According to r²SCAN+rVV10, cubic CuI(110)/cubic CdS(110) (remark: not checked against measurements) has a valence-band edge of the film above that of the substrate of 1.62 eV and a conduction-band edge of the film above that of the substrate of 1.64 eV. At the r²SCAN+rVV10 with HSE06 band edges level, SrF₂(111)/KO(111) shows a valence-band edge of the film above that of the substrate of -5.86 eV and a conduction-band edge of the film above that of the substrate of -1.02 eV. According to r²SCAN+rVV10 with HSE06 band edges, SrS(100)/LiRhO₂(101̄4) has a valence-band edge of the film above that of the substrate of -0.28 eV and a conduction-band edge of the film above that of the substrate of -0.24 eV. At the r²SCAN+rVV10 with HSE06 band edges level, trigonal GeO₂(101̄1)/P₂O₅(100) shows a valence-band edge of the film above that of the substrate of 0.59 eV and a conduction-band edge of the film above that of the substrate of -1.58 eV. At the r²SCAN+rVV10 level, AgAlS₂(103)/CuAlSe₂(103), coincidence cell 2 (remark: not checked against measurements) shows a valence-band edge of the film above that of the substrate of -1.18 eV and a conduction-band edge of the film above that of the substrate of -0.18 eV. At the r²SCAN+rVV10 level, ZnTe(100)/CuAlTe₂(001), coincidence cell 3 (remark: not checked against measurements) shows a valence-band edge of the film above that of the substrate of -0.43 eV and a conduction-band edge of the film above that of the substrate of -0.41 eV. At the r²SCAN+rVV10 with dielectric-dependent hybrid r²SCAN band edges level, I-42d CdSnP2(100) on P-4m2 InGaP2(001) [zincblende (100)], fit 4 (remark: not checked against measurements) shows a valence-band edge of the film above that of the substrate of 0.04 eV and a conduction-band edge of the film above that of the substrate of -0.57 eV. At the r²SCAN+rVV10 level, F-43m GaSb(110) on F-43m InP(110) shows a valence-band edge of the film above that of the substrate of 1.00 eV. At the r²SCAN+rVV10 with HSE06 band edges level, F-43m SiC(110) on R3m GeTe(11-20) shows a valence-band edge of the film above that of the substrate of -1.16 eV and a conduction-band edge of the film above that of the substrate of 0.35 eV. At the r²SCAN+rVV10 with HSE06 band edges level, Ba₂Bi₂O₅(100)/HfS₂(0001) shows a valence-band edge of the film above that of the substrate of -0.68 eV and a conduction-band edge of the film above that of the substrate of 0.20 eV. At the r²SCAN+rVV10 with HSE06 band edges level, F-43m CdTe(110) on C2/c ZrMo2O8(001) shows a valence-band edge of the film above that of the substrate of 3.03 eV and a conduction-band edge of the film above that of the substrate of -0.01 eV. According to r²SCAN+rVV10 with HSE06 band edges, C2/c SrSiO3(10-1) on I41/amd YVO4(100) has a valence-band edge of the film above that of the substrate of 0.25 eV and a conduction-band edge of the film above that of the substrate of 2.25 eV.